- Cu<sub>7</sub>Au<sub>2</sub> in No. 162: PBEsol lowest Γ-point phonon frequency excluding acoustic modes (imaginary reported as negative) 59.72 cm-1
- InBiSe<sub>2</sub> in No. 160, +0.5% uniaxial deformation along [1-100]: TASK m<sub>e</sub>* 0.27 m₀